Calculated properties

Crystal	Case	Functional	Remark	Result
OH-terminated α-cristobalite SiO$_2$(101) with 4.9 single Si-OH groups per nm²	band of the Si-O stretch of OH bonded to Si (mixed with the motion of the slab's own bonds; the higher in wavenumber of 2 such; 2 modes per cell) at the reacting site after the step O-SiMe3* + SiCl4 → O-SiCl3* + SiMe3Cl (earlier: SiMe3(NMe2) binds at O-H and loses NMe2 as HNMe2), 1.6 nm² cell	PBEsol	the product may have lower forms	mean length of the stretching bonds 1.625 Å
NH$_2$/NH-terminated amorphous Si$_3$N$_4$ (4.3 NH$_2$/nm², 4.3 NH/nm²)	band of the Hf-Cl stretch of Cl bonded to Hf (mixed with the Hf-N stretch of NH2 bonded to Hf and Si; one mode per cell) at the reacting site after the step N-H* + HfCl4 → N-HfCl3* + HCl, 1.2 nm² cell	r2SCAN+rVV10	one small patch, and a learned potential made the glass; the product may have lower forms	mean length of the stretching bonds 2.341 Å; Cartesian force constant between the bond's two atoms (along the bond) 13.2 eV/Å²
hydroxylated monoclinic HfO2(001), with 7.6 bridging OH per nm²	band of the O-H stretch of OH bonded to three Hf (one mode per cell) at the reacting site before the step O-H* + O-HfCl3* → (O)2HfCl2* + HCl (earlier: HfCl4 binds at O-H and loses Cl as HCl; one surface proton had also moved), 1.1 nm² cell	PBEsol	-	mean length of the stretching bonds 0.984 Å
hydroxylated α-Al$_2$O$_3$(0001) surface with 15.3 bridging OH groups per nm²	band of the O-H stretch of weakly hydrogen-bonded OH bonded to two Al (the lower in wavenumber of 2 such; one mode per cell) at the reacting site before the step O-SiMe3* + TiCl4 → O-TiCl3* + SiMe3Cl (earlier: SiMe3(NMe2) binds at O-H and loses NMe2 as HNMe2), 1.4 nm² cell	rev-vdW-DF2	-	mean length of the stretching bonds 0.968 Å